At the r2SCAN on HSE06 geometries level, the vacancy–tungsten complex (Vac_In–W_In) in bixbyite In₂O₃ (Ia3̄, #206) (charge +1, spin 1/2, on the In site with 6 O at a mean 2.18 Å and the In site with 6 O at a mean 2.19 Å, about C1 symmetry, nucleus: In with 6 O at 2.11 to 2.22 Å, 2.16 Å from the atom with the most spin) (remark: this charge is never the stable one) shows an e²Qq/h of ¹¹⁵In of -99.9 MHz and a net unpaired spin inside the atomic Voronoi polyhedron of -0.006 electrons.